DFT results

| Compound | Space group | Case | Theory | Remark | Result |
|---|---|---|---|---|---|
| YPd3Ge | P4mm | +3% biaxial strain in the (001) plane | PBE | - | atomic volume 19.1 Å^3/atom |
| EuRh6GeSi3 | P-6m2 | - | PBE+U | - | lattice parameter a 7.112 Å; c-axis lattice parameter 3.827 Å |
| CdFe₄Li₃O₈ | C2/m | - | r2SCAN | - | magnetic moment 0.57 μB/atom |
| WMoO4 | P-6m2 | +1% biaxial strain in the (0001) plane | HSEsol | - | calculated min. direct gap 2.017 eV |
| PtWS₂Se₂ | C2/m | - | rev-vdW-DF2 | - | E_f -0.33 eV per atom |
| Al₈Co₂TaTi | Imm2 | - | PET-OMat-S (machine-learned potential) | without LO-TO splitting | highest optical phonon frequency at Γ 443 1/cm |
| MoSi2-type ZnTi₂ | I4/mmm | - | WC | - | atomic volume 15.7 Å^3/atom |
| ordered W₀.₆Mo₀.₄N | P6̄m2 | uniaxially strained by -0.8% along [112̄0] | PET-MAD-S 1.6 (machine-learned potential) | - | E_strain 0.785 meV atom⁻¹; stress along the uniaxial loading direction (positive for tension) -3.215 GPa |
| RuHf₂N₃ | P3̄m1 | - | PBE | - | mass density 12.50 g/cc; average distance from each atom to its closest neighbor 2.197 Å; lattice parameter a 3.248 Å; c-axis lattice parameter 14.54 Å; mean Ru-site bond distance (CN = 6) 2.166 Å |
| spinel Ti₂LiO₄ | Fd3̄m | +4.5% biaxial strain parallel to (001) | LDA | - | electronic density of states near the Fermi level (within about 0.4 eV) 0.356 states/eV per atom |
| PtTiSi | F4̄3m | - | PBEsol | without LO-TO splitting | highest optical phonon frequency at Γ 295 1/cm |
| ScLaO₃ | P3m1 | pressure: 2 GPa | rSCAN | doubtful | directionally averaged hole effective mass (harmonic mean) 1.936 m0 |